Calculated properties

Compound  Case  Method  Result
the gas-phase protolysis GaF3 + PH3 → Ga(PH2)F2 + HF  -  ωB97X-D3(BJ)  Ga–F bond distance (reacting bond, first reactant) 1.73 Å; Mayer bond index for the Ga-F bond that reacts in the first reactant 1.06; q_Hirshfeld(Ga) in the first reactant 0.83 e; bond distance d(H–P) (reactant 2, reacting bond) 1.42 Å; Mayer bond index for the H-P bond that reacts in the second reactant 0.98
complex between the products GaH2F and HF of the gas-phase GaHF2 + H2 protolysis  calculated as a singlet  ωB97X-D3(BJ)  scissile Ga–F bond distance 2.22 Å; Ga-F Mayer bond order (bond broken by the reaction) 0.26; H···H separation for the bond broken by the reaction 3.09 Å; Mayer bond index of the scissile H–H bond 0.00; d(Ga–H) for the bond formed by the reaction 1.55 Å; Ga-H Mayer bond order (bond formed by the reaction) 0.95